Simulation summary

When aqueous-phase scission of the silicon–oxygen bond in Si(OH)3-OSi(OH)3 (a molecular model for SiO2) by the OH⁻ ion (2 extra explicit H2O, [etchant] = 1 M, associative pathway) is calculated with DLPNO-CCSD(T)/CBS//B3LYP-D4 plus ωB97M-V/SMD solvation (remark: this method missed its lab check; the change with temperature is unreliable), the log10 of the pseudo-first-order Eyring rate constant per bond in s⁻¹ at 80 °C and 1 mol/L etchant is 5.6.
When NH4⁺-assisted cleavage by F⁻ of the Si–O bond in a Si(OSiH3)F2-OSiH3 cluster representing SiO2 in water (associative route in 1 M pre-associated etchant with 3 extra explicit solvent waters) is calculated with LC-ωPBE-D3(BJ)/SMD//B3LYP-D4 (remark: this method missed its lab check; the change with temperature is unreliable), the lg(k/s⁻¹) per bond from Eyring theory at 80 °C and c(preassociated etchant) = 1 mol/L is 4.5.
We ran r2SCAN-D4/SMD//B3LYP-D4 on the aqueous cleavage of the Si-O bond of SiF3-OPO(OH)2 (a cluster model of phosphosilicate glass) by F⁻ (3 extra explicit H2O, [etchant] = 1 M, associative pathway) (remark: this method missed its lab check; the change with temperature is unreliable) and found that its log10 of the pseudo-first-order Eyring rate constant per bond in s⁻¹ at 80 °C and 1 mol/L etchant is 8.4.
When the aqueous cleavage of the Si-Cl bond of Si(OSiH3)2(OH)-Cl (a cluster model of SiO2 with leftover Cl) by water (3 further explicit waters, in pure water, associative path) is calculated with r2SCAN-D4/SMD//B3LYP-D4 (remark: this method missed its lab check; the change with temperature is unreliable), the log10 of the Eyring rate constant per bond (s⁻¹) in pure water at 80 °C is 5.3 and the log10 of the Eyring rate constant per bond (s⁻¹) in pure water at 160 °C is 5.2.
We ran PBE0-D3(BJ)/SMD//B3LYP-D4 on Si-H bond cleavage in Si(GeH3)3-H (a cluster model of SiGe) by F⁻ in aqueous solution (3 extra explicit H2O, [etchant] = 1 M, associative pathway) (remark: this method missed its lab check; the change with temperature is unreliable) and found that its log10 of the pseudo-first-order Eyring rate constant per bond in s⁻¹ at 80 °C and 1 mol/L etchant is -6.6.
When aqueous Ge–Ge bond scission in the Ge model cluster GeH(GeH3)2–GeH3 by HF (reactants plus 3 explicit H2O, etchant conc. 1 M, direct non-adduct route) is calculated with r2SCAN-D4/SMD//B3LYP-D4 (remark: this method missed its lab check; the change with temperature is unreliable; ωB97M-V's barriers for Ge and SiGe are far above those from measured etch rates), the log10 of the pseudo-first-order Eyring rate constant per bond in s⁻¹ at 80 °C and 1 mol/L etchant is -12.4.
When the aqueous cleavage of the Si-O bond of Si(CH3)3-OSi(OH)3 (a cluster model of a silylated oxide or low-k film) by H2SO4 (3 further explicit waters, etchant at 1 mol/L, its parts already together, direct path with no adduct) is calculated with ωB97M-V/C-PCM//B3LYP-D4 (remark: this method missed its lab check; the change with temperature is unreliable), the lg(k/s⁻¹) per bond from Eyring theory at 80 °C and c(preassociated etchant) = 1 mol/L is -2.5 and the lg(k/s⁻¹) per bond from Eyring theory at 160 °C and c(preassociated etchant) = 1 mol/L is -1.4.
When NH3-assisted hydrolysis of the Si–N bond in the silicon nitride cluster model Si(NH2)3-NHSiH3 in aqueous solution (3 extra explicit H2O, [etchant] = 1 M, associative pathway) is calculated with PBE0-D3(BJ)/SMD//B3LYP-D4 (remark: this method missed its lab check; the change with temperature is unreliable; ωB97M-V's Si-N barriers are far below those from measured etch rates), the log10 of the pseudo-first-order Eyring rate constant per bond in s⁻¹ at 80 °C and 1 mol/L etchant is 2.4.
When aqueous-phase scission of the silicon–oxygen bond in Si(OSiH3)2(OH)-OSiH3 (a molecular model for SiO2) by the NH2O⁻ ion (3 extra explicit H2O, [etchant] = 1 M, associative pathway) is calculated with ωB97M-V/C-PCM//B3LYP-D4 (remark: this method missed its lab check; the change with temperature is unreliable; B3LYP-D4 and ωB97M-V disagree, so the saddle may be misplaced; a lower path may exist), the log10 of the pseudo-first-order Eyring rate constant per bond in s⁻¹ at 80 °C and 1 mol/L etchant is 2.0.
We ran ωB97M-V/C-PCM//B3LYP-D4 on Si-O hydrolysis aided by H2PO4⁻ (aqueous, SiO2 modeled as the cluster Si(OSiH3)2(OH)-OSiH3) (3 extra explicit H2O, [etchant] = 1 M, associative pathway) (remark: this method missed its lab check; the change with temperature is unreliable) and found that its log10 of the pseudo-first-order Eyring rate constant per bond in s⁻¹ at 80 °C and 1 mol/L etchant is 3.0 and its log10 of the pseudo-first-order Eyring rate constant per bond in s⁻¹ at 160 °C and 1 mol/L etchant is 2.8.
We ran PBE0-D3(BJ)/SMD//B3LYP-D4 on the aqueous-phase hydrolysis of the Si-N linkage by H3O⁺ in the Si(OH)3-NHBH2 cluster representing SiBN (3 extra explicit H2O, [etchant] = 1 M, associative pathway) (remark: this method missed its lab check; the change with temperature is unreliable; probably too high, as the hydronium must stay beside the bond; ωB97M-V's Si-N barriers are far below those from measured etch rates) and found that its log10 of the pseudo-first-order Eyring rate constant per bond in s⁻¹ at 80 °C and 1 mol/L etchant is -2.6 and its log10 of the pseudo-first-order Eyring rate constant per bond in s⁻¹ at 160 °C and 1 mol/L etchant is -1.3.
When the aqueous oxidation of the Si-B bond of SiH2(OH)-BH3⁻ (a cluster model of boron-doped silicon) by HO2⁻ (concerted oxidation with 3 additional explicit waters, etchant concentration 1 mol L⁻¹) is calculated with PBE0-D3(BJ)/SMD//B3LYP-D4 (remark: this method missed its lab check; the change with temperature is unreliable; continuum solvation is poor at so high a charge), the log10 of the pseudo-first-order Eyring rate constant per bond in s⁻¹ at 80 °C and 1 mol/L etchant is -0.4.
We ran PBE0-D3(BJ)/SMD//B3LYP-D4 on the aqueous reaction Si(NHSiH3)(OSiH3)(OH)-OSiH3 + H3O⁺ (acid hydrolysis of the Si-O bond, silicon oxynitride cluster model) (3 extra explicit H2O, [etchant] = 1 M, associative pathway) (remark: this method missed its lab check; the change with temperature is unreliable) and found that its log10 of the pseudo-first-order Eyring rate constant per bond in s⁻¹ at 80 °C and 1 mol/L etchant is 2.1 and its log10 of the pseudo-first-order Eyring rate constant per bond in s⁻¹ at 160 °C and 1 mol/L etchant is 2.3.
When the aqueous cleavage of the Si-O bond of SiF3-OGe(OH)3 (a cluster model of SiGe's oxide) by HF2⁻ (3 further explicit waters, etchant at 1 mol/L, associative path) is calculated with r2SCAN-D4/SMD//B3LYP-D4 (remark: this method missed its lab check; the change with temperature is unreliable), the log10 of the pseudo-first-order Eyring rate constant per bond in s⁻¹ at 80 °C and 1 mol/L etchant is 8.9.
When the aqueous cleavage of the Si-Si bond of Si(OH)3-SiH3 (a cluster model of silicon) by F⁻ (1 further explicit water, etchant at 1 mol/L, associative path) is calculated with DLPNO-CCSD(T)/CBS//B3LYP-D4 plus ωB97M-V/SMD solvation (remark: this method missed its lab check; the change with temperature is unreliable; with so few waters the separated reactants lie too high, so the etchant seems too reactive), the log10 of the pseudo-first-order Eyring rate constant per bond in s⁻¹ at 80 °C and 1 mol/L etchant is 9.9.
We ran ωB97M-V/C-PCM//B3LYP-D4 on the aqueous cleavage of the Si-N bond of Si(NH2)3-N(CH3)SiH3 (a cluster model of SiCN) by water (helped by H3PO4) (3 further explicit waters, etchant at 1 mol/L, associative path) (remark: this method missed its lab check; the change with temperature is unreliable; probably overstates the barrier, as another protonated group would leave first; rough, as its top isn't a saddle; B3LYP-D4 and ωB97M-V disagree, so the saddle may be misplaced; ωB97M-V's Si-N barriers are far below those from measured etch rates) and found that its log10 of the pseudo-first-order Eyring rate constant per bond in s⁻¹ at 80 °C and 1 mol/L etchant is 0.1 and its log10 of the pseudo-first-order Eyring rate constant per bond in s⁻¹ at 160 °C and 1 mol/L etchant is 2.4.
When B-O cleavage by aqueous HF2⁻ etchant in a B(OH)2-OSi(OH)3 cluster model of BSG (borosilicate glass) (3 extra explicit H2O, [etchant] = 1 M, associative pathway) is calculated with ωB97M-V/C-PCM//B3LYP-D4 (remark: this method missed its lab check; the change with temperature is unreliable; a lower path may exist), the log10 of the pseudo-first-order Eyring rate constant per bond in s⁻¹ at 80 °C and 1 mol/L etchant is 6.0.
When In–O bond cleavage in In(OH)F(H2O)-OIn(OH)2(H2O) (a cluster model of In2O3) by HCl in aqueous solution (1 M pre-complexed etchant, +3 explicit H2O, new metal-ligand bond forms first) is calculated with LC-ωPBE-D3(BJ)/SMD//B3LYP-D4 (remark: this method missed its lab check; the change with temperature is unreliable; the metal has fewer neighbors than in many solids, so may react far more easily than its film; the metal may hold too few waters; ωB97M-V's barriers on metals are below measured ones; forms with a further bridge, which can be much lower, were left out), the lg(k/s⁻¹) per bond from Eyring theory at 80 °C and c(preassociated etchant) = 1 mol/L is 6.4.
When the aqueous cleavage of the Si-O bond of Si(OSiH3)(CH3)2-OSiH3 (a cluster model of a low-k organosilicate) by water (3 further explicit waters, in pure water, associative path) is calculated with PBE0-D3(BJ)/SMD//B3LYP-D4 (remark: this method missed its lab check; the change with temperature is unreliable), the log10 of the Eyring rate constant per bond (s⁻¹) in pure water at 80 °C is -7.5 and the log10 of the Eyring rate constant per bond (s⁻¹) in pure water at 160 °C is -5.5.
We ran PBE0-D3(BJ)/SMD//B3LYP-D4 on acid hydrolysis of the Si–C bond in the low-k organosilicate cluster model Si(OH)2F-CH3 by aqueous H3O⁺ (3 extra explicit H2O, [etchant] = 1 M, associative pathway) (remark: this method missed its lab check; the change with temperature is unreliable; probably too high, as the hydronium must stay beside the bond) and found that its log10 of the pseudo-first-order Eyring rate constant per bond in s⁻¹ at 80 °C and 1 mol/L etchant is -16.7 and its log10 of the pseudo-first-order Eyring rate constant per bond in s⁻¹ at 160 °C and 1 mol/L etchant is -13.2.
When the oxidation of the Si–Si bond in the silicon cluster model SiH2F-SiH3 by HO2⁻ in aqueous solution (reactants plus 3 explicit H2O, etchant conc. 1 M, multistep oxidative route) is calculated with DLPNO-CCSD(T)/CBS//B3LYP-D4 plus ωB97M-V/SMD solvation (remark: this method missed its lab check; the change with temperature is unreliable), the log10 of the pseudo-first-order Eyring rate constant per bond in s⁻¹ at 80 °C and 1 mol/L etchant is 6.8.
We ran r2SCAN-D4/SMD//B3LYP-D4 on Si–O scission in Si(OH)F2-OH by H3PO4(aq) (3 extra explicit H2O, [etchant] = 1 M, associative pathway) (remark: this method missed its lab check; the change with temperature is unreliable) and found that its log10 of the pseudo-first-order Eyring rate constant per bond in s⁻¹ at 80 °C and 1 mol/L etchant is 6.9 and its log10 of the pseudo-first-order Eyring rate constant per bond in s⁻¹ at 160 °C and 1 mol/L etchant is 6.0.
We ran LC-ωPBE-D3(BJ)/SMD//B3LYP-D4 on the aqueous oxidation of the Si-Si bond of SiF-Si under the dimer of a nine-atom cage cut from Si(100) and capped with H (a cluster model of silicon) by peracetic acid (reactants plus 3 explicit H2O, etchant conc. 1 M, multistep oxidative route) (remark: this method missed its lab check; the change with temperature is unreliable) and found that its log10 of the pseudo-first-order Eyring rate constant per bond in s⁻¹ at 80 °C and 1 mol/L etchant is -1.5.
When the wet-etch step in which aqueous F⁻ breaks the Si-Ge bond of the SiGe cluster model Si(OH)3-GeH3 (3 extra explicit H2O, [etchant] = 1 M, associative pathway) is calculated with LC-ωPBE-D3(BJ)/SMD//B3LYP-D4 (remark: this method missed its lab check; the change with temperature is unreliable; ωB97M-V's barriers for Ge and SiGe are far above those from measured etch rates), the log10 of the pseudo-first-order Eyring rate constant per bond in s⁻¹ at 80 °C and 1 mol/L etchant is 3.1.